HfZr2SnO8 (I-4); GGA-PBE (remark: doubtful: it includes the strain energy of another functional's geometry); formation energy: -3.0 eV atom⁻¹
GeBi2Sb2Se7 (P3m1); DFT-LDA (remark: doubtful: it includes the strain energy of another functional's geometry); formation energy: -0.3 eV atom⁻¹
cubic perovskite potassium tin iodide (Pm3̄m, cubic); SevenNet-0 (machine-learned potential); formation energy: -1.0 eV atom⁻¹
rhombohedral BiCuTe₂ (R3m, rhombohedral); SCAN (remark: doubtful: it includes the strain energy of another functional's geometry); formation energy: 0.1 eV atom⁻¹; vs experiment: BiCuTe2 (phase not stated): formation enthalpy = -61.3 kJ/mol (298 K, EMF)
rhombohedral CdPb₃S₄ (R3̄m, rhombohedral); PET-MAD-S 1.6 (machine-learned potential); formation energy: -0.7 eV atom⁻¹
rhombohedral GaCo₄Ge₃ (R3, rhombohedral); GGA-PBEsol; formation energy: -0.3 eV atom⁻¹
hexagonal Sn₃Cu₇Fe₃ (P6₃, hexagonal); GGA-PBE; formation energy: 0.1 eV atom⁻¹
hexagonal TaBiS₄ (P6̄m2, hexagonal); r²SCAN (remark: doubtful: it includes the strain energy of another functional's geometry); formation energy: -0.5 eV atom⁻¹